Task: estimate the r2SCAN+rVV10 result for the reaction [C2H3O2]* + HfCl4 → Cl* + [C2H3O2]HfCl3* at a full inhibitor layer of acetic acid (bound by AcOH + OH* → C2H3O2* + H2O; 5.7 per nm²), less one molecule per cell, on wurtzite CoO(0001) with 5.7 bridging OH per nm² (a model of cobalt's native oxide) (1.40 nm² cell) (remark: not checked against measurements; from a constrained structure, not a true saddle; the constraint may raise the top).
Answer: transition-state energy (relative to the separated reactants) -0.63 eV and activation barrier (from the adsorbed state) 1.53 eV

Q: What does rev-vdW-DF2 on r2SCAN+rVV10 geometries give for the reaction Si-CH3 + HF → Si-F + CH4 of one molecule with one Si-CH3 bond in porous organosilicate glass (SiCOH) with two methyl groups to three Si (modelled as Si27C18O45H54) (at one 1.84 Å bond picked as typical, with the attacked Si bonded to 3 O and 1 C, and the leaving C to 3 H and 1 Si at angles of 110°, 111° and 112° to the bond) (remark: barely checked against measurements; the glass is a bond-switching model; probably about 0.2 eV too low, to judge by coupled cluster on molecules)?
A: The transition-state energy (relative to the free gas and the empty glass) is 1.43 eV and the activation barrier (from the molecule's lowest state beside the bond) is 1.90 eV.

Q: What does HSE06-D3(BJ)//r2SCAN+rVV10 give for the reaction [C4H10O3Si]H* + MoCl5 → [C4H10O3Si]MoCl4* + HCl at a full inhibitor layer of butyltrihydroxysilane (bound by Si(nBu)(OH)3 + OH* → SiC4H11O3* + H2O; 3.6 per nm²), less one molecule per cell, on amorphous Al2O3 with 7.2 OH/nm² (1.11 nm² surface unit cell) (remark: not checked against measurements; one patch of a glass that a learned potential made; the reference layer relaxed to a lower form; the slab has a lower form)?
A: The transition-state energy (relative to the separated reactants) is -0.43 eV, the activation barrier (from the adsorbed state) is 0.96 eV and the reaction energy (from the separated reactants to the separated products) is -1.01 eV.

Q: What does HSE06-D3(BJ)//r2SCAN+rVV10 give for the reaction O-H* + RuO4 → O-RuO3(OH)* at a full inhibitor layer of benzotriazole (bound by benzotriazole + OH* → C6H4N3* + H2O; 2.1 per nm²) on amorphous SiO2 with 4.1 OH per nm² (1.45 nm² cell) (remark: not checked against measurements; its electronic state is in doubt; one patch of a glass that a learned potential made; the slab has a lower form)?
A: The transition-state energy (relative to the separated reactants) is 1.11 eV, the activation barrier (from the adsorbed state) is 1.80 eV, the shift of the transition-state energy by the inhibitor (inhibited less uninhibited surface, each at its best site) is 0.30 eV and the reaction energy (from the separated reactants to the adsorbed products) is 0.89 eV.

Q: What does ωB97M-V//r2SCAN+rVV10 give for the reaction Ru(tmm)(CO)3 → Ru(tmm)(CO)2* + CO (Ru(tmm)(CO)3 = tricarbonyl(trimethylenemethane)ruthenium) at a full inhibitor layer of (dimethylamino)trimethylsilane (bound by SiMe3(NMe2) + H* → SiC3H9* + C2H7N; 2.5 per nm²) on amorphous HfO2 with 6.7 OH/nm² (1.19 nm² surface unit cell) (remark: not checked against measurements; a higher saddle may lie on the way; an unconfirmed saddle; one patch of a glass that a learned potential made)?
A: The transition-state energy (relative to the separated reactants) is 2.14 eV, the activation barrier (from the adsorbed state) is 2.96 eV and the shift of the transition-state energy by the inhibitor (inhibited less uninhibited surface, each at its best site) is 1.44 eV.

Q: What does r2SCAN+rVV10 give for the reaction Zr-O + H2O → Zr-OH + H-O of one molecule with one Zr-O bond in ZrO2 (amorphous) (typical-bond average, N = 3) (remark: barely checked against measurements; a learned potential made the glass; probably about 0.2 eV too low, to judge by coupled cluster on molecules; the search is unsure in glasses with a metal; at some sites the attacked bond doesn't fully break)?
A: The transition-state energy (relative to the free gas and the empty glass) is 1.55 eV.

Q: What does r2SCAN+rVV10 give for the reaction Ru(PhEt)(Et-chd) → Ru(PhEt)* + Et-chd* (Ru(PhEt)(Et-chd) = (1-ethyl-1,4-cyclohexadiene)(ethylbenzene)ruthenium) on clean (110) surface of tungsten (1.13 nm² surface unit cell) (remark: this method missed its lab check on barriers; from a constrained structure, not a true saddle)?
A: The transition-state energy (relative to the separated reactants) is -4.80 eV.

Task: estimate the rev-vdW-DF2 on r2SCAN+rVV10 geometries result for the reaction Si-N + HF → Si-F + H-N of one molecule with one Si-N bond in amorphous hydrogenated silicon carbonitride (a-SiCN:H) containing 39 at.% hydrogen (Si36N22C28H54 model) (one site chosen for a low-lying TS, bond length 1.76 Å, attacked Si neighbors: 1 H + 1 N + 2 C, leaving N neighbors: 3 Si, angles to the bond: 106°, 117°) (remark: barely checked against measurements; the glass is a bond-switching model; probably about 0.2 eV too low, to judge by coupled cluster on molecules; the highest of 2 saddles).
Answer: transition-state energy (relative to the free gas and the empty glass) -0.22 eV and activation barrier (from the molecule's lowest state beside the bond) 0.21 eV